crystal  space group  system  observed  theory  remark  result
HfFe$_5$S$_6$  P$\bar{3}$1m  -  -  optPBE-vdW  not the ground state  net magnetic moment 0.5 μB/atom
Zr4PdPtSi4  C2/m  -  -  BEEF-vdW  -  formation energy -1.0 eV/atom
YCd$_2$SbO$_6$  R3  -  -  PBEsol  -  volume 13 Å³/atom
MgCu2-type YNi$_2$  -  -  -  r2SCAN  -  density of states within about 0.2 eV of the Fermi level 0.498 states/eV per atom
MgAu$_2$F$_8$  C2/m  -  -  rVV10  without LO-TO splitting  highest zone-center phonon frequency 574 cm-1
CsRbKAt$_3$  C2/m  -  -  N12  -  formation energy -1.4 eV/atom
Nb2WCN2  Pm  -  -  WC  -  density of states within about 0.4 eV of the Fermi level 0.193 states/eV per atom
Sb$_3$AlN$_3$P  P3m1  constrained to the In$_3$AlN$_3$P lattice  -  r2SCAN  -  density of states within about 0.2 eV of the Fermi level 0.322 states/eV per atom
TiV$_2$Mo  Fm$\bar{3}$m  -  -  PET-OMat-S (machine-learned potential)  -  lowest optical phonon at the zone centre (negative if imaginary) 157.6 cm⁻¹
Zr$_6$Ti$_4$CuAg  I4/mmm  -  -  SOGGA  -  density of states within about 0.4 eV of the Fermi level 1.123 states/eV per atom; energy of mixing from Zr3Ti2Ag and Zr3Ti2Cu in the P4/mmm structure 12.76 meV/atom
AgPb$_2$Br$_5$  C2/c  -  -  PET-OMat-S (machine-learned potential)  -  formation energy -0.9 eV/atom
RbY$_2$CsS$_4$  P$\bar{6}$m2  -  -  LDA  -  formation energy -2.1 eV/atom
CaPtCu$_4$  P$\bar{6}$m2  -  -  HSE06  -  density of states within about 0.2 eV of the Fermi level 0.266 states/eV per atom
ScPtP  F$\bar{4}$3m  -  -  MACE-MPA-0 (machine-learned potential)  -  volume 18 Å³/atom
Mg$_3$CdO$_4$  R$\bar{3}$m  -  -  r2SCAN  -  volume 10 Å³/atom
Sc$_2$CAs  P6$_3$/mmc  -  -  LDA  -  density of states within about 0.2 eV of the Fermi level 0.252 states/eV per atom
Ba2Mg2As2O  P63/mmc  -  -  HSE06  -  theoretical smallest direct gap 2.149 eV
Cu2InAlSe4  I-4  -0.75% biaxial strain in the (001) plane  -  HSE06  -  lowest optical phonon at the zone centre (negative if imaginary) 59.74 cm⁻¹
hafnon (hafnium silicate)  -  uniaxial strain ε = -3% along [110]  unstrained HfSiO4 (amorphous): band gap = 6.0 eV  HSE06  -  theoretical band gap 7.2 eV
CuAgHgGeS$_3$Te  P1  -  -  r2SCAN  -  volume 23 Å³/atom
HfPtSe2Te2  C2/m  -  -  rVV10  -  density of states within about 0.4 eV of the Fermi level 0.256 states/eV per atom
ZrTi$_2$CuIn$_2$  I4/mmm  -  -  PBEsol  -  volume 18 Å³/atom
ZrSnPtS$_6$  P3m1  +2.25% [1$\bar{1}$00]/[0001] shear strain  -  r²SCAN+D3(BJ)  -  energy relative to the unstrained cell 0.385 meV/atom; shear stress 0.248 GPa
BaSiP$_2$O$_8$  C2/m  -  -  MACE-MPA-0 (machine-learned potential)  -  lowest optical phonon at the zone centre (negative if imaginary) 69.74 cm⁻¹
SrSnSSe  Pmm2  -  -  r2SCAN  -  lowest optical phonon at the zone centre (negative if imaginary) -53.61 cm⁻¹
Cu$_2$Au  Cmcm  -  -  PBEsol  -  formation energy 0.0 eV/atom
IrTeCl  P3m1  -  -  rev-vdW-DF2  -  lowest optical phonon at the zone centre (negative if imaginary) 146.4 cm⁻¹; mean lattice thermal conductivity at 300 K 10.93 W/(m K); lattice thermal conductivity across the c axis at 300 K 15.58 W/(m K); lattice thermal conductivity along the c axis at 300 K 1.642 W/(m K); mean lattice thermal conductivity at 300 K with a single isotope of each element 11.08 W/(m K)
Cs$_2$MgH$_4$  I4/mmm  (100)-plane biaxial strain: +2.4%  -  r2SCAN  -  static dielectric constant 10
In$_6$AlP$_6$Sb  R3m  -  -  r2SCAN  -  elastic constant C44 27.90 GPa; Poisson's ratio (Hill average) 0.288; Vickers hardness (empirical estimate) 4.841 GPa; longitudinal speed of sound in a polycrystal 4.822 km/s; transverse speed of sound in a polycrystal 2.630 km/s; elastic Debye temperature 294.1 K
TaAl$_2$  Cmmm  -  -  HSE06  -  volume 16 Å³/atom
NbIrTiAl  F-43m  -  -  PBEsol  not the ground state; without LO-TO splitting  highest zone-center phonon frequency 312 cm-1
Cs3TaSe2Po2  Fmm2  -  -  HSE06  without LO-TO splitting  highest zone-center phonon frequency 287 cm-1